DFT results

hexagonal Mo2N3Ta in P-6m2; r²SCAN+D3(BJ)-ATM; enthalpy of formation -0.72 eV atom⁻¹
rhombohedral AgBiS2 in R-3m; MACE-MPA-0 (machine-learned potential); enthalpy of formation -0.25 eV atom⁻¹; vs experiment: AgBiS2 (phase not stated): formation enthalpy -118.6 kJ/mol, or -0.3073 eV/atom (298 K, EMF)
BeNiO2 in P3m1; DFT-PBE; enthalpy of formation -1.57 eV atom⁻¹
Ti3Co2Si3 in P63/mcm; DFT-PBE; enthalpy of formation -0.66 eV atom⁻¹
trigonal C2SiTa in P3m1; DFT-PBEsol; enthalpy of formation 0.06 eV atom⁻¹
15R-ZnS in R3m; DFT (LDA); enthalpy of formation -0.97 eV atom⁻¹; vs experiment: ZnS (phase not stated): formation enthalpy -206 kJ/mol (298 K)
rhombohedral Ge2Sb2SnTe6 in R3m; rSCAN (remark: doubtful: it includes the strain energy of another functional's geometry); enthalpy of formation -0.09 eV atom⁻¹
rhombohedral SSeZn2 in R3m; PET-OMat-S (machine-learned potential); enthalpy of formation -0.75 eV atom⁻¹
TiSnS4 in Cmmm; PET-OMat-S (machine-learned potential); enthalpy of formation -0.68 eV atom⁻¹
MoSiC2 in P3m1; RPBE (remark: doubtful: it includes the strain energy of another functional's geometry); enthalpy of formation 0.21 eV atom⁻¹
orthorhombic MoPt2W in Pmm2; PBEsol+SOC (remark: doubtful: it includes the strain energy of another functional's geometry); enthalpy of formation -0.30 eV atom⁻¹
monoclinic GeNi4Si3 in Pm; DFT (r2SCAN) (remark: doubtful: it includes the strain energy of another functional's geometry); enthalpy of formation -0.41 eV atom⁻¹
tetragonal CuH2Li in P4/mmm; DFT (r2SCAN); enthalpy of formation -0.12 eV atom⁻¹
monoclinic Se4SnZr in P2/m; DFT (r2SCAN) (remark: doubtful: it includes the strain energy of another functional's geometry); enthalpy of formation -0.92 eV atom⁻¹
Zr3C in R-3c; DFT-PBEsol; enthalpy of formation -0.43 eV atom⁻¹
AgMo3 in Pm-3m; r²SCAN+rVV10; enthalpy of formation 0.44 eV atom⁻¹